Formula  Space group  Theory  Remark  Result
Zn4TeSe2S  I-42m  r2SCAN  -  elastic constant (C11) 88.5 GPa; elastic constant (C12) 50.6 GPa; elastic constant (C13) 51.1 GPa; elastic constant (C33) 88.3 GPa; elastic constant (C44) 41.6 GPa; elastic constant (C66) 40.5 GPa
Y₆C₄Te  #63  r2SCAN  -  unscreened plasma energy of free electrons 1.47 eV; least unscreened plasma energy over polarisations 0.86 eV; lowest plasmon 13.38 eV; sunlight absorbed by an opaque piece 62 %; daylight through a 10 nm film 43 %; width of hyperbolic range 0.02 eV
low clinoferrosilite (FeSiO₃)  -  r2SCAN+U  -  electrons per atom (filled shells, Fe 3d) 6.2; band centre from the valence band top (filled shells, Fe 3d) -3.51 eV; electrons per atom (filled shells, Si 3p) 0.9; band centre from the valence band top (filled shells, Si 3p) -6.72 eV; electrons per atom (filled shells, O 2p) 5.2; band centre from the valence band top (filled shells, O 2p) -5.01 eV
MgGaSn  #2  r2SCAN  -  quadrupole coupling size (Ga) 12.0 MHz; highest NQR line (Ga) 6.45 MHz; field gradient Vzz (Sn) 7.49 ×10²¹ V/m²; field gradient's asymmetry (Sn) 0.78
Y₂ZrSb₃  #139  r2SCAN+rVV10  -  permittivity at 633 nm (ε1) 9.2; permittivity at 633 nm (ε2) 12
YV₂Al₂₀  #227  r2SCAN  -  energy of formation -0.2 eV/atom
Y₂NiPtO₆  #14  r2SCAN+U  -  elastic constant (C11) 258 GPa; elastic constant (C12) 166 GPa; elastic constant (C13) 122 GPa; elastic constant (C22) 321 GPa; elastic constant (C23) 155 GPa; elastic constant (C33) 270 GPa
α-Hg₂MoO₄  #15  r2SCAN+rVV10  -  electron density of states mass 2.6 m_e; effective density of conduction states at 300 K 1e+20 per cm³; distance to the next conduction band 0.00 eV; hole mass 0.66 m_e; hole density of states mass 1.1 m_e; effective density of valence states at 300 K 2.8e+19 per cm³
La₂Ni₃Al₅  #36  r2SCAN  -  plasma frequency 2.78 eV; rms Fermi velocity 2.80 ×10⁵ m/s; resistivity times mean free path 19.6 ×10⁻¹⁶ Ω m²; lowest plasma frequency 1.84 eV; highest plasma frequency 3.98 eV; resistivity times mean free path along best axis 10.1 ×10⁻¹⁶ Ω m²
YIrSn  #189  r2SCAN  -  plasma frequency 3.38 eV; rms Fermi velocity 3.57 ×10⁵ m/s; resistivity times mean free path 18.2 ×10⁻¹⁶ Ω m²; lowest plasma frequency 2.85 eV; highest plasma frequency 4.25 eV; resistivity times mean free path along best axis 11.7 ×10⁻¹⁶ Ω m²
Zr₂BC  #63  r2SCAN  -  mean Bader basin volume (Zr) 12.9 Å³; mean Bader basin volume (B) 13.0 Å³; mean Bader basin volume (C) 15.1 Å³
Ba₂GaSiP  #11  r2SCAN + SOC  -  valence spin splitting 0.00 meV; valence spin splitting coefficient α 0.00 eV Å; conduction spin splitting 0.00 meV; conduction spin splitting coefficient α 0.00 eV Å
NiIn₂PuO₈  #12  r2SCAN+U  -  distance to the next valence band of its spin 0.01 eV
RhGa2Al6  P-62m  r2SCAN  metallic, and in good metals electrons carry most of the heat  bulk over shear modulus 1.94; longitudinal sound speed 5.79 km/s; transverse sound speed 3.20 km/s; mean sound speed 3.57 km/s; Debye temperature 420 K; minimum lattice thermal conductivity 1.1 W/(m K)
LaAu₄Zn₂Al  #166  r2SCAN  -  nearest neighbours (Au–Zn) 2.63 Å; nearest neighbours (Au–Al) 2.67 Å; nearest neighbours (La–Au) 3.16 Å
La₅SbTe₅  #12  r2SCAN+rVV10  -  plasma frequency 2.92 eV; rms Fermi velocity 5.66 ×10⁵ m/s; resistivity times mean free path 33.6 ×10⁻¹⁶ Ω m²; lowest plasma frequency 2.52 eV; highest plasma frequency 3.25 eV; resistivity times mean free path along best axis 27.9 ×10⁻¹⁶ Ω m²
La₆SbP₃S₂  #12  r2SCAN+rVV10  -  reflectance (450 nm) 30 %; reflectance (550 nm) 27 %; reflectance (633 nm) 25 %; reflectance (650 nm) 24 %
TaWMo₆  #123  r2SCAN  -  states at the Fermi level 0.41 per eV per atom
La₂YScSb₄  #10  r2SCAN+rVV10  -  unscreened plasma energy of free electrons 1.73 eV; least unscreened plasma energy over polarisations 1.67 eV; lowest plasmon 14.21 eV; sunlight absorbed by an opaque piece 59 %; daylight through a 10 nm film 35 %; width of hyperbolic range 0.00 eV
Ni₄ZnIn  #12  r2SCAN  -  shear modulus 52.0 GPa; Young's modulus 142 GPa; Poisson ratio 0.36; density 9.32 g/cm³; hydrostatic bulk modulus 169 GPa; universal anisotropy index 2.6
TbDyCu2O2Se2  P4mm  HSE06  4f levels left out  computed band gap 2.4 eV
Sr3FeGe2O9  P-3m1  r2SCAN+U  -  colour CIELAB (L*) 38; colour CIELAB (a*) 0.00; colour CIELAB (b*) -14; colour CIELAB (C*) 14
Ni₄Zn₃Sn  #139  r2SCAN  -  volume 13 Å³/atom
YGe₂NbO₈  #119  r2SCAN  -  electrons per atom (filled shells, Y 4d) 1.1; band centre from the valence band top (filled shells, Y 4d) -2.59 eV; electrons per atom (filled shells, Ge 4s) 0.5; band centre from the valence band top (filled shells, Ge 4s) -6.74 eV; electrons per atom (filled shells, Ge 4p) 0.9; band centre from the valence band top (filled shells, Ge 4p) -3.78 eV